{"compound": "Cs₂Na₂Mg₄Sb₃As", "space_group": "I4mm, No. 107", "method": "DFT (PBEsol)", "hole effective mass mh* harmonically averaged over directions [m_0]": 0.488, "Voigt–Reuss–Hill shear modulus [GPa]": 9.04, "isotropic Young's modulus in the Voigt–Reuss–Hill (VRH) scheme [GPa]": 23.32, "elastic modulus C11 [GPa]": 44.39, "elastic modulus C12 [GPa]": 12.18}
{"compound": "Na₂Nb₂Se₃S", "space_group": "P3m1, No. 156", "method": "DFT-LDA", "hole effective mass mh* harmonically averaged over directions [m_0]": 0.696}
{"compound": "C2H10N2O5", "space_group": "P21212", "system": "at 8 GPa", "method": "HSE06+D3(BJ)", "remark": "doubtful", "hole effective mass mh* harmonically averaged over directions [m_0]": 2.955}
{"compound": "CaGeSe₂O₈", "space_group": "R3̄m, No. 166", "method": "DFT (PBEsol)", "hole effective mass mh* harmonically averaged over directions [m_0]": 1.399}
{"compound": "lithium antimonate", "space_group": "R3̄c, No. 167", "method": "r²SCAN+SOC", "hole effective mass mh* harmonically averaged over directions [m_0]": 2.318}
{"compound": "SrCaB₄C₄", "space_group": "P4/nbm, No. 125", "method": "r2SCAN meta-GGA", "hole effective mass mh* harmonically averaged over directions [m_0]": 0.519, "ΔE vs. I422 order [meV atom⁻¹]": -12.60}
{"compound": "Na₂CaSiSe₄", "space_group": "I4̄2m, No. 121", "method": "r2SCAN meta-GGA", "hole effective mass mh* harmonically averaged over directions [m_0]": 0.888}
{"compound": "Hf3TiS8", "space_group": "R-3m", "method": "rSCAN", "hole effective mass mh* harmonically averaged over directions [m_0]": 0.724}
{"compound": "C6H10INPbS2", "space_group": "P-1", "method": "r²SCAN+D3(BJ)", "hole effective mass mh* harmonically averaged over directions [m_0]": 1.751}
{"compound": "Li2TlAsS4", "space_group": "I-42m", "system": "+1.5% biaxial strain in the (100) plane", "method": "TASK", "remark": "doubtful", "hole effective mass mh* harmonically averaged over directions [m_0]": 0.612}
{"compound": "C₃H₇PO₂", "space_group": "P1̄, No. 2", "system": "3 GPa", "method": "r²SCAN+D3(BJ)", "hole effective mass mh* harmonically averaged over directions [m_0]": 1.743}
{"compound": "ScCl3", "space_group": "P21/c", "system": "at 8 GPa", "method": "GLLB-SC", "hole effective mass mh* harmonically averaged over directions [m_0]": 0.981}
{"compound": "AgAuZnSiS₄", "space_group": "I4̄, No. 82", "system": "+2% isotropic strain within the (001) plane", "method": "GLLB-SC", "remark": "doubtful", "hole effective mass mh* harmonically averaged over directions [m_0]": 1.047}
{"compound": "BaSrCl4", "space_group": "P4/mmm", "system": "+0.8% biaxial strain in the (110) plane", "method": "DFT-LDA", "hole effective mass mh* harmonically averaged over directions [m_0]": 0.943, "E_strain [meV atom⁻¹]": 0.909, "mean in-plane normal stress in the tension-positive convention [GPa]": 0.645}
{"compound": "C₈H₈N₂O₂", "space_group": "C2/c, No. 15", "method": "BLYP+D3(BJ)", "remark": "doubtful", "hole effective mass mh* harmonically averaged over directions [m_0]": 3.856}
{"compound": "C₃Br₃N₃", "space_group": "C2/c, No. 15", "method": "DFT-LDA", "hole effective mass mh* harmonically averaged over directions [m_0]": 1.740}
{"compound": "C₁₀H₄Cl₂N₄S₄", "space_group": "P2₁/c, No. 14", "method": "r²SCAN+D3(BJ)-ATM", "remark": "doubtful", "hole effective mass mh* harmonically averaged over directions [m_0]": 2.167}
{"compound": "Be₂Zn₃S₃Te₂", "space_group": "R3m, No. 160", "method": "DFT (PBEsol)", "hole effective mass mh* harmonically averaged over directions [m_0]": 0.285}
{"compound": "CdZrSi2O7", "space_group": "C2", "method": "HLE16", "remark": "doubtful", "hole effective mass mh* harmonically averaged over directions [m_0]": 3.658}
{"compound": "Sr₂CaNAs", "space_group": "Imma, No. 74", "method": "DFT (PBEsol)", "remark": "doubtful: the gap is so narrow that the bands may be inverted", "hole effective mass mh* harmonically averaged over directions [m_0]": 0.179}
{"compound": "Cs₃ReO₄", "space_group": "Imm2, No. 44", "method": "AM05", "hole effective mass mh* harmonically averaged over directions [m_0]": 2.925}
{"compound": "In₅Ga₂ScN₈", "space_group": "P3m1, No. 156", "method": "AK13", "hole effective mass mh* harmonically averaged over directions [m_0]": 0.560}
{"compound": "bismuth niobate", "space_group": "Cmcm, No. 63", "method": "r2SCAN meta-GGA", "remark": "doubtful", "hole effective mass mh* harmonically averaged over directions [m_0]": 2.772}
{"compound": "CdIn2SiO6", "space_group": "R3", "system": "+3% uniaxial strain along [0001]", "method": "DFT (PBEsol)", "remark": "doubtful", "hole effective mass mh* harmonically averaged over directions [m_0]": 2.251}